First-principles data

Compound; Case; Functional; Remark; Axial ¹⁰⁷Ag hyperfine coupling b (A∥ = a + 2b) [MHz]
tetragonal strontium titanate; Ti-site Ag (Ag_Ti), charge 0, spin 1/2, about C1 symmetry, nucleus: Ag with 6 O at 1.97 to 2.11 Å, part of the defect and with the most spin; DFT-HSE06; "transition-metal guests' couplings missed their lab check; this charge is never the stable one; some of the distortion may be the host's own; the orbital term is left out, and may be large"; -26.3